With vdW-DF3-opt2, we obtain for a neutral vacant yttrium site (5-fold site) in YC (#12) (supercell size: 24 atoms, chemical potential limit: C-rich) (remark: doubtful: it includes the strain energy of another functional's geometry) a formation energy of 3.07 eV.
Calculations on tin substituting for titanium (14-fold site) in Ti4GeN2 (#63) (1 out of 24) with r2SCAN+SOC yield a density of states within about 0.4 eV of the Fermi energy of 0.496 states/eV per atom.
Calculations on a neutral In-on-Al antisite in InGaAl2P4 (Pmm2) (64-atom cell, from the pure elements) with r2SCAN+D3(BJ)-ATM yield a formation energy of 0.81 eV.
With r2SCAN+D4, we obtain for neutral antisite indium on the arsenic sublattice (site 3 of 6) in In6GaNAs6 (#8) (42-atom host supercell) (remark: doubtful) a total spin moment per cell of 0.444 μB and a largest single-site spin moment (m_max) of 0.058 μB.